Calculated properties

At the r2SCAN+rVV10 level, AsH$_3$ on the hydroxylated (001) facet of anatase-phase TiO$_2$ carrying 4.7 terminal OH groups per nm² (coverage 0.78 per nm², intact) (remark: not checked against measurements; the real surface's reconstruction is left out) shows an adsorption energy, defined as E(adsorbate/surface) − E(surface) − E(free adsorbate) of -0.34 eV.

According to HSE06-D3(BJ)//r2SCAN+rVV10 with a ωB97M-V cluster correction, the etch step (*O)3Zr(OH) + HF(g) → (*O)3ZrF + H2O(g) (HF replacing OH; Zr in place of the reacting Si atom) on α-cristobalite SiO2(101) with 4.9 single silanols per nm² (1.63 nm² cell) (remark: r2SCAN+rVV10 missed its lab check on barriers; a barrierless path may exist; a higher saddle may lie on the way; the saddle covers only a later part of the step) has a reaction barrier relative to the initial structure of the pathway of 0.41 eV, an E(TS) − E(separated reactants) of -1.18 eV and a ΔE$_{overall}$ (maximum of later-state minus earlier-state energy, incl. desorption) of 1.06 eV.

At the r²SCAN level, Mn on Ga's site in alpha-Ga2O3 in R-3c shows a closest manganese–oxygen distance, charge state 0 of 1.90 angstrom, an off-center displacement of Mn (charge state 0) of 0.04 angstrom, a closest manganese–oxygen distance, charge state -1 of 2.03 angstrom and an off-center displacement of Mn (charge state -1) of 0.12 angstrom.

At the harmonic transition-state theory on optB88-vdW//rev-vdW-DF2 level, AlClI$_2$(a) → AlI$_2$(a) + Cl(a) on RhAl(110)-Al/Rh (remark: the same calculation in rev-vdW-DF2 missed its lab check on barriers; a pose with a barely broken bond is lower; the saddle has no imaginary mode on a rigid slab) shows a log₁₀ of the forward rate constant k$_f$ (s⁻¹) at 200 °C of 10.8, a log₁₀ of the forward rate constant k$_f$ (s⁻¹) at 300 °C of 11.0, a log₁₀ of the forward rate constant k$_f$ (s⁻¹) at 400 °C of 11.2 and a log₁₀(k_−1/s⁻¹), reverse step, per site with θ = 1 for each reacting adsorbate, T = 300 °C of 11.9.

At the rev-vdW-DF2 level, the reaction AlClI2* → AlI2* + Cl* on Al/Sc-terminated Al3Sc(111) shows a breaking Al-Cl bond distance at the TS of 3.13 angstrom, a rigid-slab imaginary frequency at the first-order saddle point, given as a positive number of 63 1/cm, a Bader charge on the adsorbate in the transition state (net) of -1.02 e and a ZPE(TS) − ZPE(reactant state) of -0.02 eV.

According to r2SCAN+rVV10, a vacancy of Se beside a vacancy of Se across the layer in free-standing monolayer SnSe (puckered) (remark: one charge is never the lowest in HSE06 (negative U); such values missed their lab check) has a trap level E$_t$ − E$_v$ (0/+1) of 0.23 eV, a trap depth E$_c$ − E$_t$ (0/+1) of 1.15 eV and a (+1/0) charge transition level relative to the vacuum level of -4.42 eV.

At the HSE06-D3(BJ)//r2SCAN+rVV10 level, a neutral B atom on Ge's site in bare Ge(001)-2×1 surface (1.28 nm² cell) (remark: r2SCAN+rVV10 missed its lab check) shows a segregation energy from layer 9 to the surface layer, negative if favorable of 0.07 eV, an energy of the atom in the third layer between the dimer rows relative to the ninth layer of 0.29 eV, an E$_{seg}$, 9th → 3rd layer, under a dimer row (negative if favorable) of 0.02 eV, a layer-9-to-layer-4 segregation energy, inter-row position, negative values favour segregation of 0.19 eV, a ΔE$_{seg}$ (L9 → L4, sub-dimer-row site), <0 favourable of -0.20 eV and a segregation energy from layer 9 to layer 6, negative if favorable of -0.02 eV.

At the r²SCAN level, Al on Hf's site next to interstitial H in HfZrO4 in Pc (polar orthorhombic phase, Hf and Zr in alternate (001) planes, charge -2) shows an atoms-in-molecules (AIM) charge of one oxygen atom 1.4 Å from the defect's center of -1.41 e, an atoms-in-molecules (AIM) charge of one oxygen atom 1.6 Å from the defect's center of -1.43 e, an atoms-in-molecules (AIM) charge of one oxygen atom 2.3 Å from the defect's center of -1.29 e, an atoms-in-molecules (AIM) charge of one oxygen atom 2.4 Å from the defect's center of -1.30 e, an atoms-in-molecules (AIM) charge of one hafnium atom 2.5 Å from the defect's center of 2.61 e and an atoms-in-molecules (AIM) charge of one oxygen atom 2.6 Å from the defect's center of -1.42 e.

At the LDA on r2SCAN+rVV10 geometries level, a t-HfO$_2$ (101) slab in vacuum (P42/nmc, 6 cation layers) (indexed on a 3.6 × 3.6 × 5.2 Å cell, bare, doped with 2 Sm for Hf and 1 O vacancy per 45 Å² cell, dopants in the second cation layer) (remark: the same calculation in r2SCAN+rVV10 missed its lab check; the doped film is only metastable; the doped film is only metastable with the dopants in the middle) shows a segregation energy from the film's middle (negative if favorable) of -0.474 eV per Sm.

According to r2SCAN+rVV10, the reaction SnCl4 → SnCl3* + Cl* (opening one of the surface's Si-Si bonds) on H-capped silicon (100)-(2×1) surface, one H on each atom of the dimers (1.18 nm² cell) (remark: this method missed its lab check on barriers; other bonds change too) has an activation barrier from the adsorbed state of 1.36 eV and an apparent barrier (transition state vs. separated reactants) of 0.98 eV.

According to HSE06 ΔSCF on r2SCAN+rVV10 geometries, a surface In atom (bonded to 5 O; 1.5 Å below the surface's top heavy atom; one of 6 alike) of fluorinated (111) surface of cubic bixbyite In$_2$O$_3$ with 3.4 bridging F atoms per nm² (remark: its lab check passed, but had no case like this; its calibration, in a metal, may not carry over) has an In 3d5/2 BE (vs. E$_{vac}$, one-point calibration to experiment) of 450.33 eV.

At the ωB97M-V//ωB97X-D3(BJ) level, gaseous WO(NMe2) (name: (dimethylamido)oxotungsten) (remark: a ground state's spin is unsure) shows an energy change on structural relaxation of the anion after vertical electron attachment of -0.06 eV.

At the RPBE//rev-vdW-DF2 level, the surface reaction cyclo[C(CH$_2$CH$_3$)CH$_2$CH$_2$CH$_2$CHCH](ads) → cyclo[C(CH$_2$CH$_3$)CH$_2$CH$_2$CHCHCH](ads) + H(ads) on Mo(110) shows an E$_a$ from the adsorbed reactant of 0.29 eV.

According to r2SCAN ΔSCF on r2SCAN+rVV10 geometries, a surface Co atom (bonded to H and 9 Co, and to Ge of the adsorbate; 0.1 Å above the adsorbate-free surface's top heavy atom; one of 3 alike) beside reacted GeH4 (split into GeH (on Co) and 3 × H (on Co)) on clean Co(0001) (coverage 1.19 per nm²) (remark: its lab check passed, but had no case like this; its calibration, in a metal, may not carry over; other products may be lower; about the mean of a spin-split line) has a binding energy of the Co 2p3/2 photoemission line (zero at the Fermi level, calibrated using one measured line) of 778.38 eV.

At the r2SCAN+rVV10 level, a Si atom (bonded to 3 Cl and Si, and to O of the surface) of intact adsorbed Si2Cl6 on a-Al$_2$O$_3$ (7.2 OH/nm²) (coverage 0.90 per nm²) (remark: one small patch, and a learned potential made the glass; the surface is metastable, as it has a lower form; a bond of the surface opens) shows a shortest Si–Cl bond length of 2.06 angstrom, a longest Si–Cl bond length of 2.23 angstrom, a Si–Si bond length of 2.37 angstrom, an adsorbate–surface Si–O bond length of 1.74 angstrom and a Δz above the uppermost heavy atom of the adsorbate-free surface of 0.9 angstrom.

At the HISS level, P$_{\mathrm{Hf}}$ in monoclinic HfO$_2$ (net spin 0 μB at charge +1 and 1 μB at charge 0, in a metastable form at charge +1) (remark: one charge is never the lowest (negative U); one vibration describes it poorly; from an extrapolated curve; such values missed their lab check) shows a S$_{HR}$ in charge state 0, from the geometry of charge state +1 of 110.

At the transition-state theory on ωB97M(2)//PBE0-D3(BJ) level, the gas-phase reaction AsF3 + NH3 → AsF2(NH2) + HF (remark: not checked against measurements; the barrier from the reactants' complex may be much higher) shows a log10(k′/s⁻¹), with k′ the pseudo-first-order rate constant at 100 Pa co-reactant and 200 °C of -4.1, a log10(k′/s⁻¹), with k′ the pseudo-first-order rate constant at 100 Pa co-reactant and 300 °C of -2.9 and a log10(k′/s⁻¹), with k′ the pseudo-first-order rate constant at 100 Pa co-reactant and 400 °C of -2.0.

At the r2SCAN+rVV10 level, the reaction Si-O + H2O → Si-OH + H-O of one molecule with one Si-O bond in Al$_2$SiO$_5$ with an amorphous structure (at one 1.6 Å bond picked as typical, with the attacked Si bonded to 4 O, and the leaving O to 2 Si at an angle of 137° to the bond) (remark: not checked against measurements; a learned potential made the glass; other bonds change too; the search is unsure in glasses with a metal) shows a pre-reactive complex energy relative to the separated reactants (free molecule and empty glass) of -0.68 eV.

At the r²SCAN level, interstitial O in amorphous In-Zn oxide (In:Zn = 1:1) (at a site where it rests at charge 0 as a peroxide ion, with O bonded to Zn at 2.02 Å, In at 2.24 Å, and O bonded to In at 2.19 Å, In at 2.32 Å, Fermi level at the conduction band minimum, against ½O2) (remark: a learned potential made the glass; not checked against measurements, and a related check on crystals missed; one site in one model; includes a lasting rearrangement of the glass) shows a ΔE$_f$ (charge 0) of 0.21 eV and a ΔE$_f$ (charge -2) of -0.24 eV.

According to RPBE//rev-vdW-DF2, the elementary step Al(CH$_3$)$_2$* + CuI* → Al(CH$_3$)$_2$I* + Cu* on Al-terminated θ-CuAl$_2$(001) has a barrier height from the separately adsorbed reactants of 0.75 eV.

At the rev-vdW-DF2 level, Ta(NH3)F adsorbed on N-terminated ε-TaN(10-11) shows a shortest interfacial Ta–N bond, adsorbate Ta to surface N of 2.01 angstrom, a shortest bond from adsorbate Ta to surface Ta of 2.88 angstrom, a d(Ta–F) in the adsorbate of 1.91 angstrom, a d(Ta–N) in the adsorbate of 2.32 angstrom and a d(N–H) in the adsorbate of 1.03 angstrom.

At the HISS level, N on O's site in amorphous In-Ga oxide (In:Ga = 1:1) (at an O site originally bonded to Ga at 1.88 Å, Ga at 1.93 Å, In at 2.17 Å, Fermi level at the conduction band minimum, against ½N2 and ½O2) (remark: a learned potential made the glass; not checked against measurements, and a related check on crystals missed; one site in one model) shows a ΔE$_f$ (charge +1) of 5.90 eV and a ΔE$_f$ (charge -1) of 3.97 eV.

According to r2SCAN ΔSCF on r2SCAN+rVV10 geometries, a surface Zn atom (bonded to 3 O, and to O of the adsorbate; 1.7 Å below the adsorbate-free surface's top heavy atom) beside intact adsorbed HCOOH on bare a-InGaZnO$_4$ surface (coverage 0.86 per nm²) (remark: its lab check passed, but had no case like this; one small patch, and a learned potential made the glass; at best metastable, as a reacted form is lower) has a zinc 2p3/2 core-electron binding energy shift (ΔCEBE) from the same level in the substrate of 0.45 eV, a Zn 2p3/2 CLS in the initial-state approximation, relative to the substrate peak of 0.26 eV and a final-state contribution to the Zn 2p3/2 core-level shift relative to the substrate peak of 0.19 eV.

According to CCSD(T)//ωB97X-D3(BJ), gaseous IrF3(NH2) (name: amidotrifluoroiridium) (remark: not checked against measurements) has an IE_v of 10.40 eV, a vertical first electron affinity of 3.11 eV, an adiabatic electron affinity (AEA) of 3.43 eV and a vertical detachment energy of the anion of 3.70 eV.

According to r2SCAN ΔSCF on r2SCAN+rVV10 geometries, a C atom (in C4H10Al; bonded to 3 H and C; one of 2 alike) of reacted AlEt3 (split into C4H10Al (on Ge) and C2H5 (on Si)) on clean, dimerized Si$_{0.5}$Ge$_{0.5}$(100) with p(2x2) dimer buckling (coverage 0.82 per nm²) (remark: its lab check passed, but had no case like this; one random arrangement of the alloy; other products may be lower) has a C 1s core-electron binding energy (CEBE) from the adsorbate-free substrate's vacuum level on a scale anchored to one measured line of 289.42 eV.

At the B3LYP-D4/C-PCM level, the third intermediate in the aqueous cleavage of the In-O bond of In(OH)2(H2O)-OZn(OH)(H2O)2 (a cluster model of an oxide of In, Ga, Zn or Sn, such as IGZO or ITO) by H2O2 (keeping its O-O bond) (3 further explicit waters, etchant at 1 mol/L, a path on which the metal first binds the new group; at this point: with the bond whole and a new group other than water on the metal) shows an In–O distance to the leaving group of 2.438 angstrom.

At the HSE06 level, Cr$_{\mathrm{i}}$ in wurtzite ZnO in P6$_3$mc (in the lowest form on its migration path) (remark: not checked against measurements) shows a relaxation volume in charge state +3 with the Fermi level at the valence band maximum of 17.1 Å^3 and a charge-state +3 relaxation volume, Fermi level pinned to the conduction band edge of 24.9 Å^3.

According to r2SCAN+rVV10, the reaction Ru(tmm)(CO)3 → C7H5O3Ru* + H* (by C-H scission; Ru(tmm)(CO)3 = tricarbonyl(trimethylenemethane)ruthenium) at a full inhibitor layer of acetylacetone (enol) (bound by Hacac → C5H7O2* + ½ H2; 2.5 per nm²) on clean Ru(0001) (1.57 nm² cell) (remark: not checked against measurements) has an apparent barrier (transition state vs. separated reactants) of 1.23 eV, an activation barrier from the adsorbed state of 1.84 eV, a ΔE$_{TS}$, inhibited minus uninhibited surface, each at its best site of 4.86 eV and an energy of the adsorbed products relative to the separated reactants of 0.39 eV.

According to r2SCAN with half a core hole, an O atom (neighbours Ga at 1.85 Å (which has 4 O), Zn at 1.91 Å (4 O), In at 2.14 Å (5 O)) in amorphous indium gallium zinc oxide with an atomic ratio of In:Ga:Zn = 4:2:3 (defect-free, quenched sample 3, 1 eV broadening, energy scale calibrated to ZnO's measured peak) (remark: such values missed their lab check; a learned potential made the glass) has an O K-edge absorption onset at a cross section of 0.25 Mb of 532.07 eV, a spectral centroid E$_c$ of the oxygen K-edge absorption in the range 528 to 548 eV of 538.84 eV, an energy position of peak 1 of 3 in the O K-edge X-ray absorption near-edge structure of 534.3 eV, an energy of the 2nd of 3 peaks in the O K-edge XANES of 538.7 eV and an energy of the 3rd of 3 peaks in the O K-edge XAS spectrum of 540.2 eV.

At the r²SCAN level, the (Zn$_{\mathrm{Sn}}$ + H$_{\mathrm{i}}$) complex in rutile SnO$_2$ in P4$_2$/mnm (charge -1) shows an atoms-in-molecules (AIM) charge of one oxygen atom 1.4 Å from the defect's center of -1.31 e, an atoms-in-molecules (AIM) charge of one oxygen atom 1.7 Å from the defect's center of -1.28 e, an atoms-in-molecules (AIM) charge of one oxygen atom 2.2 Å from the defect's center of -1.28 e, an atoms-in-molecules (AIM) charge of one oxygen atom 2.4 Å from the defect's center of -1.28 e, an atoms-in-molecules (AIM) charge of one oxygen atom 2.7 Å from the defect's center of -1.27 e and an atoms-in-molecules (AIM) charge of one tin atom 2.7 Å from the defect's center of 2.58 e.

At the r²SCAN level, a Ga atom (bonded to 4 O at 1.81 to 1.89 Å) (the lower in coupling of 2 such) in amorphous In-Ga-Zn oxide (In:Ga:Zn = 1:1:2) (defect-free, quenched sample 1) (remark: such values missed their lab check; a learned potential made the glass) shows a ⁷¹Ga quadrupole coupling C_Q (eQV_zz/h) of 14.0 MHz and an asymmetry η$_Q$ of the quadrupole coupling tensor of 0.68.

According to harmonic transition-state theory on r2SCAN+rVV10//rev-vdW-DF2, the reaction IrF2* + H* → IrF* + HF* on Ir(211) precovered with 3.7 N per nm² (1.09 nm² cell) (remark: the same calculation in rev-vdW-DF2 missed its lab check on clean surfaces' barriers; an adsorbed state may be short-lived) has a log10 of the forward rate coefficient in s⁻¹ per surface site at 200 °C, for unit coverages of the reactants of 9.0, a log10 of the forward rate coefficient in s⁻¹ per surface site at 300 °C, for unit coverages of the reactants of 9.7 and a log10 of the forward rate coefficient in s⁻¹ per surface site at 400 °C, for unit coverages of the reactants of 10.2.